First-principles data

- TiTaIr2 (P4/mmm), (110) surface, 4.1 Å film: HISS (remark: doubtful: it includes the strain energy of another functional's geometry) surface energy 3.06 J/m²
- MgLaPdSi2 (I-4m2): PET-MAD-S 1.6 (machine-learned potential) energy of formation -0.79 eV per atom
- ordered Mg₀.₅Cd₀.₅Se (P4̄m2), Bi-on-Se substitution (Bi_{Se}), 1 out of 16: WC net spin moment of the cell 1 μB, largest spin moment on one atom 0.452 μB
- IrRhCo₂ (I4̄m2), (100) face, slab thickness = 5.4 Å: r2SCAN surface energy 2.47 J/m²
- CaOCl (C2/m): vdW-DF-C09 (remark: doubtful) hole mass (harmonic mean over directions) 2.333 m_e
- Y₅Ag (P4/mmm), (110) face, slab thickness = 10.0 Å: HSEsol theoretical band gap 0.00 eV
- FeCoNi₃ (R3m), (112̄0) face, slab thickness = 8.6 Å: MEAM (force field) surface energy 2.08 J/m²
- NbPt (Pmma): PBEsol theoretical band gap 0.00 eV [expt.: NbPt (phase not stated): band gap 0 eV (a metal, no gap)]
- SrPtO₃ (R3̄), (112̄0) face, slab thickness = 5.5 Å: r2SCAN surface energy 1.18 J/m²
- marcasite-type ruthenium dinitride, (001) face, slab thickness = 6.7 Å: HSE06 density of states within about 0.2 eV of the Fermi level 0.207 states/eV per atom
- In₅N₂PAs₂ (R3m), (112̄0) face, slab thickness = 5.9 Å: r2SCAN+SOC electron affinity 4.49 eV
- IrRhAl₂ (Fm3̄m), (110) face, slab thickness = 10.5 Å: r2SCAN+SOC surface energy 2.02 J/m²
- LaPbO₂Cl (P2₁/m): PBEsol transverse speed of sound in a polycrystal 1.617 km/s, elastic Debye temperature 192.1 K
- ScAlTiO5 (Cmc21), F substituting for O (site 4 of 5), 1 in 30: DD-RSH-CAM (remark: doubtful) theoretical widest gap near the Fermi level 4.479 eV
- Sr₃NbAl₂O₉ (P3̄m1), neutral Nb-on-Al antisite (Nb_{Al}), 45-atom supercell: LDA density of states within about 0.4 eV of the Fermi level 0.242 states/eV per atom
- PtSeTe (P3m1), neutral Pt interstitial (Ptᵢ), 45-atom supercell: r2SCAN density of states within about 0.4 eV of the Fermi level 0.359 states/eV per atom
- NaCuC₂ (P4/mmm), (110) face, slab thickness = 10.5 Å: PBEsol+D3(BJ) ionization potential 5.25 eV
- NaAlSe₂ (I4̄2d), (110) face, slab thickness = 7.0 Å: PBEsol surface energy 0.47 J/m²
- Y₂Ni₄ZnAs₃ (P4̄m2): TASK density of states within about 0.4 eV of the Fermi level 0.496 states/eV per atom
- Mn₄Co₃Ni (Fmm2): PBEsol energy of formation -0.05 eV per atom
- NbVCr₄ (F4̄3m): r2SCAN volume 13.0 Å³ per atom
- Mg4Co (C2/c), (001) surface, 3.9 Å film: HISS (remark: doubtful: it includes the strain energy of another functional's geometry) surface energy 0.82 J/m²
- Cr₂AgS₄ (I4₁/amd), Hg-on-Ag substitution (Hg_{Ag}), 1 out of 4: PBEsol substitution energy -0.13 eV
- UReO₆ (P4/mmm): GAM density of states within about 0.4 eV of the Fermi level 0.931 states/eV per atom, energy of mixing from UO3 and ReO3 in the Pm-3m structure 118.8 meV/atom